Computed values

| crystal | symmetry | system | method | result |
|---|---|---|---|---|
| PdVSi | No. 194 | - | DFT-HSE06 | magnetic moment per atom 0.85 μ_B/atom |
| Sn<sub>4</sub>MgSe<sub>5</sub> | No. 166 | biaxial ε<sub>∥</sub> = +1%, (0001) plane | DFT-r2SCAN | D(E) averaged from about 0.2 eV below to about 0.2 eV above E<sub>F</sub> 0.013 states/eV per atom; E(ε) − E(0) 1.311 meV per atom; avg. in-plane stress (+ = tension) 0.815 GPa |